Calculated properties

Crystal, Space group, System, Functional, Remark, Work function Φ [eV], observed
TiSiSb, P4/nmm, "(100) face, 7.2-Å-thick slab", r2SCAN, -, 4.30, -
Mg3TiNi4, P4/mmm, "(110) surface, 8.4 Å film", HSE06, -, 3.94, -
HfTaTi2Se8, Cm, "sheet, 2 layers", HSE12s, -, 5.13, -
HfMo2N3, P6322, "(10-10) face, 4.3-Å-thick slab", PBEsol, -, 3.56, -
LaRh6In5, Cmmm, "(010) face, 20.4-Å-thick slab", HISS, -, 4.57, -
Au (gold), C2/m, "(100) face, 8.9-Å-thick slab", HSE06, -, 5.08, "Au (fcc, Fm-3m): work function 5.22 eV (single crystal, (100) face)"
CoNi4, R-3m, "(10-11) face, 4.2-Å-thick slab", r2SCAN, -, 4.58, -
Y2IrSi, Amm2, "(010) face, 6.2-Å-thick slab", HSE12, -, 3.64, -
Ti2PBi, P63/mmc, "(11-20) face, 5.4-Å-thick slab", vdW-DF2, -, 4.31, -
IrNiCu2, P4mm, "(110) surface, 7.4 Å film", LDA, -, 4.98, -
MgY3N, R-3c, "(10-10) face, 5.9-Å-thick slab", BEEF-vdW, -, 3.11, -
Zr3NbN4, R-3m, "(11-20) surface, 4.8 Å film", optB88-vdW, -, 3.58, -
Cu8P, I4/mmm, "(100) face, 7.6-Å-thick slab", vdW-DF2, doubtful, 4.65, -
Ca8Y, I4/mmm, "(001) face, 8.2-Å-thick slab", r2SCAN, -, 2.70, -
BaPt4Al4, -, "(101) film, about 8 Å thick (on the ordered crystal's own axes)", PBEsol, -, 4.25, -
Sc5ZrN6, C2/m, "(010) face, 4.8-Å-thick slab", PBEsol, -, 2.82, -
Mg4Ag3Ge, R-3m, "(11-20) face, 4.7-Å-thick slab", HSE06, -, 3.89, -
Zr3NbTe8, R-3m, "nanosheet, thickness of 2 layers", BEEF-vdW, doubtful, 5.01, -
NbFeIrAl, F-43m, "(110) face, 4.3-Å-thick slab", PBEsol, -, 4.54, -
CaAu2In, P63/mmc, "(10-10) face, 4.1-Å-thick slab", r2SCAN+SOC, doubtful, 3.62, -
Ru2Co2NiSi10, C2/m, "(110) face, 9.1-Å-thick slab", PBEsol, -, 4.91, -
Ti5NbAl6, Immm, "(001) face, 5.9-Å-thick slab", HSEsol, -, 4.20, -
V2W, P63/mmc, "(10-10) face, 8.5-Å-thick slab", PBEsol, -, 4.56, -
Rh2NiAl, Fm-3m, "(110) face, 10.4-Å-thick slab", HISS, -, 4.59, -
Sc4In2O, I4/mmm, "(001) face, 22.6-Å-thick slab", PBEsol, -, 3.61, -
IrNi2, I4/mmm, "(001) face, 5.1-Å-thick slab", HSE12, -, 4.86, -
TaNi5, Cmmm, "(100) face, 9.0-Å-thick slab", HSE06, -, 4.55, -
SrZnRhSn2, P4/nmm, "(100) surface, 6.9 Å film", PBEsol, -, 3.84, -
Ca2AlF8, C2/m, "(100) surface, 8.8 Å film", HISS, -, 9.66, -
SrPdNiZn, R3m, "(11-20) face, 6.4-Å-thick slab", HSE06, -, 3.40, -
RhPt8Al2, C2/m, "(100) face, 13.3-Å-thick slab", HLE17, -, 5.57, -
RhCu4Al5, P4/m, "(110) face, 13.9-Å-thick slab", HSE06, -, 4.18, -